Calculated properties

Compound, Space group, Functional, Photon energy at which the direct absorption coefficient reaches 1 μm⁻¹ [eV], Calculated absorption onset energy minus bandgap [eV], Photon energy at which the direct absorption coefficient reaches 10 μm⁻¹ [eV], Direct absorption coefficient at 589 nm [per μm], η_max of an ideal 0.5 μm thick solar cell (direct transitions only) [%]
GaBF4, "I-42m, No. 121", r2SCAN shifted to the HSE06 gap, 6.23, 0.18, 6.28, 0.00, 0.0
La3SbO7, "Cmcm, No. 63", r2SCAN shifted to the HSE06 gap, 5.25, 0.63, 5.83, 0.00, 0.0